crystal  symmetry  case  method  transverse strain (along [001], at 1% tensile strain) [%]  transverse strain (along [001], at 2.5% tensile strain) [%]  transverse strain (along [001], at 5% tensile strain) [%]  transverse strain (along [001], at 6.2% tensile strain) [%]  transverse strain (along [001], at 7.5% tensile strain) [%]  transverse strain (along [001], at 10% tensile strain) [%]
copper (Cu)  Fm$\bar{3}$m, cubic  ordered alloy with Ti on 1 of 16 Cu sites, neutral Cu$_{15}$Ti cell of space group Im-3m, uniaxial tension along [110], other stress components relaxed  r2SCAN meta-GGA  -0.9  -2.3  -4.8  -6.3  -7.9  -12.2